Simulation summary

Task: estimate the DFT-r2SCAN result for magnesium telluride (space group F-43m) (uniaxially strained by +2.4% along [001]).
Answer: D_calc 3.724 g/cm^3, avg. NN distance rNN 2.803 Å, smallest first-neighbour distance of tellurium 2.803 Å, maximum distance from Te to its first-shell neighbors 2.803 Å and mean strain normal to the load axis -0.957 %
Experimentally, unstrained MgTe (wurtzite, P63mc) has a density of 3.85 g/cm³.

Q: What does DFT-r2SCAN give for Rh2Ni4AlGe5 (space group I4/mmm)?
A: The D_calc is 8.913 g/cm^3, the avg. NN distance rNN is 2.533 Å, the lattice parameter along the a axis is 4.214 Å, the unit-cell parameter c is 17.43 Å and the ⟨dNN⟩ (Rh site, 14-fold coordination) is 2.778 Å.

Task: estimate the DFT-r2SCAN result for AuIn2 (space group I4/mcm).
Answer: D_calc 10.62 g/cm^3, avg. NN distance rNN 2.930 Å, lattice parameter along the a axis 6.793 Å, unit-cell parameter c 5.780 Å and ⟨dNN⟩ (Au site, 10-fold coordination) 2.938 Å
In the lab, AuIn2 (Fm-3m) shows a density of 10.3 g/cm³.

Q: What does DFT-r2SCAN give for Ti2Mn2Ru (space group R-3m) (remark: doubtful)?
A: The D_calc is 6.863 g/cm^3, the avg. NN distance rNN is 2.579 Å, the lattice parameter along the a axis is 4.430 Å, the unit-cell parameter c is 13.10 Å and the ⟨dNN⟩ (Mn site, 14-fold coordination) is 2.861 Å.

Q: What does DFT-HSE06 give for Cs2AgBr (space group R3m)?
A: The D_calc is 3.479 g/cm^3, the avg. NN distance rNN is 3.737 Å, the lattice parameter along the a axis is 5.212 Å, the unit-cell parameter c is 27.60 Å and the ⟨dNN⟩ (Br site, 6-fold coordination) is 3.689 Å.

Task: estimate the DFT-r2SCAN result for CsRbSbF5 (space group Amm2).
Answer: D_calc 4.469 g/cm^3, avg. NN distance rNN 2.273 Å, lattice parameter along the a axis 6.967 Å, b 6.557 Å, unit-cell parameter c 14.16 Å and average distance from Rb to its 5 nearest neighbors 2.916 Å

Task: estimate the DFT-r2SCAN result for Sc4BiTe4 (space group C2/m).
Answer: D_calc 5.824 g/cm^3, avg. NN distance rNN 2.918 Å, lattice parameter along the a axis 13.89 Å, b 4.161 Å, unit-cell parameter c 10.24 Å and ∠(a, c) of the conventional cell 120.0 °

Task: estimate the DFT-PBEsol result for Na2MnSnS4 (space group I-4).
Answer: D_calc 2.925 g/cm^3, avg. NN distance rNN 2.465 Å, lattice parameter along the a axis 6.439 Å, unit-cell parameter c 9.526 Å and ⟨dNN⟩ (S site, 4-fold coordination) 2.583 Å

Q: What does DFT-HSE06 give for SrSnS3 (space group R-3c)?
A: The D_calc is 4.197 g/cm^3, the avg. NN distance rNN is 2.624 Å, the lattice parameter along the a axis is 7.136 Å, the unit-cell parameter c is 16.28 Å and the ⟨dNN⟩ (Sr site, 3-fold coordination) is 2.916 Å.

Task: estimate the DFT-r2SCAN result for SiGe5 (space group P-4m2).
Answer: D_calc 4.854 g/cm^3, avg. NN distance rNN 2.434 Å, lattice parameter along the a axis 3.983 Å, unit-cell parameter c 16.87 Å and ⟨dNN⟩ (Si site, 4-fold coordination) 2.416 Å

Q: What does DFT-r2SCAN give for iron orthotantalate (space group F222)?
A: The D_calc is 6.769 g/cm^3, the avg. NN distance rNN is 1.976 Å, the lattice parameter along the a axis is 5.453 Å, the b is 5.454 Å, the unit-cell parameter c is 9.924 Å and the ⟨dNN⟩ (Ta site, 6-fold coordination) is 1.972 Å.

Q: What does DFT-r2SCAN give for Rb4LiI5 (space group R-3m)?
A: The D_calc is 3.585 g/cm^3, the avg. NN distance rNN is 3.540 Å, the lattice parameter along the a axis is 4.986 Å, the unit-cell parameter c is 63.47 Å and the ⟨dNN⟩ (Rb site, 6-fold coordination) is 3.656 Å.